First-principles data

| formula | case | functional | remark | quadrupole coupling C_Q of ⁷¹Ga [MHz] | field-gradient asymmetry η |
|---|---|---|---|---|---|
| low-density amorphous InGaZnO4 (5.24 g/cm³) | Ga atom (bonded to 4 O at 1.81 to 1.87 Å) (the lower in coupling of 2 such), defect-free, quenched sample 5 | r²SCAN | such values missed their lab check; a learned potential made the glass | -5.5 | 0.47 |